Calculated properties

According to HSE06, indium on the tin site in monoclinic SrLa$_{2}$SnO$_{6}$ (P2$_{1}$/c, No. 14) (1 out of 4) (remark: doubtful: a hybrid seldom loses a moment, so this one has probably kept a false state from its start) has a calculated largest energy gap near the Fermi level of 3.087 eV, a calculated ε(lowest unoccupied) − ε(highest occupied) of 0.000 eV, a total magnetic moment per cell of 0.000 Bohr magnetons and a highest spin moment of any atom of 0.193 Bohr magnetons. At the MVS level, tetragonal ordered Mg$_{0.2}$Cd$_{0.8}$S (I$\bar{4}$m2, No. 119) shows a calculated largest energy gap near the Fermi level of 2.470 eV and a calculated ε(lowest unoccupied) − ε(highest occupied) of 2.470 eV. According to HSE06, a neutral F interstitial in CuSiF6 (P-1) (32-atom cell) has a calculated largest energy gap near the Fermi level of 3.234 eV, a calculated ε(lowest unoccupied) − ε(highest occupied) of 2.089 eV, a total magnetic moment per cell of 5 Bohr magnetons and a highest spin moment of any atom of 1.150 Bohr magnetons. At the PBEsol level, cesium on the potassium site in monoclinic KNaRu$_{2}$O$_{6}$ (C2/c, No. 15) (1 out of 4) (remark: not the ground state; doubtful) shows a calculated largest energy gap near the Fermi level of 0.366 eV. At the r2SCAN level, nitrogen on the carbon site (site 4 of 8) in trigonal TiSi$_{7}$C$_{8}$ (P3m1, No. 156) (doped with 12.5% nitrogen) (remark: doubtful) shows a calculated largest energy gap near the Fermi level of 0.528 eV. According to HSE06, antimony on the titanium site in tetragonal Hf$_{2}$TiSiO$_{8}$ (I$\bar{4}$m2, No. 119) (1 out of 4) has a calculated largest energy gap near the Fermi level of 3.123 eV, a calculated ε(lowest unoccupied) − ε(highest occupied) of 1.579 eV, a total magnetic moment per cell of 1 Bohr magnetons and a highest spin moment of any atom of 0.335 Bohr magnetons. According to HSE06, a neutral arsenic-on-aluminum antisite defect (next to 2 As and 2 Sb) in tetragonal InAl$_{3}$As$_{2}$Sb$_{2}$ (P$\bar{4}$m2, No. 115) (32-atom simulation cell) has a calculated largest energy gap near the Fermi level of 0.296 eV and a calculated ε(lowest unoccupied) − ε(highest occupied) of 0.296 eV. At the PBEsol level, a neutral arsenic-on-phosphorus antisite defect (site 4 of 4) in monoclinic InAl$_{7}$P$_{4}$As$_{4}$ (Pm, No. 6) (32-atom simulation cell) shows a calculated largest energy gap near the Fermi level of 1.494 eV and a calculated ε(lowest unoccupied) − ε(highest occupied) of 1.494 eV. According to HISS, sulfur on the oxygen site (site 3 of 3) in huntite-type LaFe$_{3}$B$_{4}$O$_{12}$ (doped with 4.17% sulfur) (remark: not the ground state) has a calculated largest energy gap near the Fermi level of 3.500 eV, a calculated ε(lowest unoccupied) − ε(highest occupied) of 3.500 eV, a total magnetic moment per cell of 30 Bohr magnetons and a highest spin moment of any atom of 4.267 Bohr magnetons. At the DD-RSH-CAM level, CuAlSe2 (P42/m) shows a calculated largest energy gap near the Fermi level of 4.565 eV and a calculated ε(lowest unoccupied) − ε(highest occupied) of 4.565 eV. When CuAlSe2 (I-42d) is measured, the band gap is 2.67 eV (direct). According to HSE06, thallium on the gallium site (site 1 of 2) in monoclinic InGa$_{2}$Al$_{3}$Sb$_{6}$ (Pm, No. 6) (1 out of 8) has a calculated largest energy gap near the Fermi level of 1.173 eV and a calculated ε(lowest unoccupied) − ε(highest occupied) of 1.173 eV. According to PBEsol, Cu substituting for Cd in K2BaCd2Te4 (P-1) (1 in 6) has a calculated largest energy gap near the Fermi level of 1.196 eV and a calculated ε(lowest unoccupied) − ε(highest occupied) of 0.000 eV.